Computed values

Calculations on an As dangling bond (backed by one As, one Ga and one In) with added O near the interface of Al$_2$O$_3$ on As-terminated In$_{0.5}$Ga$_{0.5}$As(001) (top interface Al$_2$O$_3$/In$_{0.5}$Ga$_{0.5}$As(001) with As termination, no. 1, 0.9 Å on the In$_{0.5}$Ga$_{0.5}$As side) with HSE06 (remark: one site in one model; one charge is only metastable; a lower structure may be missing; the passivant also bonds to other atoms; this method missed its lab check) yield a transition level above valence band of In0.5Ga0.5As (+1/0) of -0.14 eV, a transition level above valence band of In0.5Ga0.5As (+1/-1) of -0.54 eV and a transition level above valence band of In0.5Ga0.5As (0/-1) of -0.94 eV.

Calculations on an H interstitial near the interface of fully strained In$_{0.5}$Ga$_{0.5}$As on InP(001) (depth 1.1 Å in InP from interface 1, P-bonded (1) at charge +1, In-bonded (2) at charge -1) with HSE06 (remark: one site in one model; one charge is only metastable; its depth differs with its charge; this method missed its lab check) yield a transition level above valence band of In0.5Ga0.5As (+1/0) of 1.10 eV, a transition level below conduction band of In0.5Ga0.5As (+1/0) of -0.59 eV, a transition level above valence band of InP (+1/0) of 1.57 eV, a transition level below conduction band of InP (+1/0) of -0.24 eV, a transition level above valence band of In0.5Ga0.5As (+1/-1) of 0.80 eV and a transition level below conduction band of In0.5Ga0.5As (+1/-1) of -0.29 eV.